Simulation summary

crystal & symmetry & method & remark & direct-transition absorption onset at α = 1 × 10⁴ cm⁻¹ [eV] & calculated excess of the optical onset over the energy gap [eV] & direct-transition absorption onset at α = 10 × 10⁴ cm⁻¹ [eV] & direct contribution to the absorption coefficient at 589 nm [per μm] & ideal solar cell efficiency η (thickness L = 0.5 μm, direct absorption) [%] \\
\hline
Ba(NH2)2 & I41/amd & r2SCAN shifted to the HSE06 gap & - & 3.58 & 0.12 & 5.54 & 0.00 & 0.9 \\
BiMgO(PO4) & P21/c & r2SCAN shifted to the HSE06 gap & - & 5.57 & 0.20 & 5.79 & 0.00 & 0.0 \\
Ra3HgTa2O9 & P-3m1 & r2SCAN shifted to the HSE06 gap & - & 4.99 & 0.30 & 5.04 & 0.00 & 0.0 \\
RbAcSeS & R3m & r2SCAN+rVV10 shifted to the HSE06 gap & - & 3.77 & 0.15 & 3.95 & 0.00 & 0.3 \\
Ba2Co(BO3)2 & C2/m & r2SCAN+U shifted to the HSE06 gap & - & 5.39 & 0.70 & 5.93 & 0.00 & 0.0 \\
BaMnFeF7 & Cc & r2SCAN+U shifted to the HSE06 gap & - & 3.07 & 0.00 & 3.17 & 0.00 & 2.1 \\
RbNdO2 & R-3m & r2SCAN shifted to the HSE06 gap & 4f levels left out & 4.92 & 0.08 & 5.31 & 0.00 & 0.0 \\
KBa2Al2F11 & I4/mmm & r2SCAN shifted to the HSE06 gap & - & 9.79 & 0.23 & 10.51 & 0.00 & 0.0 \\
BaCuPS4 & I-4 & r2SCAN+rVV10 shifted to the HSE06 gap & - & 3.26 & 0.11 & 3.49 & 0.00 & 2.4 \\
Fr2PbF6 & P-3m1 & r2SCAN shifted to the HSE06 gap + spin-orbit coupling & - & 5.41 & 0.10 & 5.76 & 0.00 & 0.0 \\
Rb6HCl2F3 & C2/m & r2SCAN+rVV10 shifted to the HSE06 gap & - & 5.08 & 0.35 & 5.18 & 0.00 & 0.0 \\
RbIn2CrF6 & Pnnm & r2SCAN+U shifted to the HSE06 gap & - & 4.02 & 0.23 & 4.89 & 0.00 & 0.0 \\
Mg3H5F & P2/m & r2SCAN shifted to the HSE06 gap & - & 6.00 & 0.85 & 6.20 & 0.00 & 0.0 \\
K2Np(BO3)2 & R-3m & r2SCAN shifted to the HSE06 gap & - & 4.04 & 0.31 & 5.76 & 0.00 & 0.1 \\
Rb2ScInO4 & P-3m1 & r2SCAN shifted to the HSE06 gap & - & 4.35 & 0.14 & 5.09 & 0.00 & 0.0 \\
C14H10O2 & P-1 & r2SCAN+rVV10 shifted to the HSE06 gap & - & 3.33 & 0.00 & 3.49 & 0.00 & 2.1 \\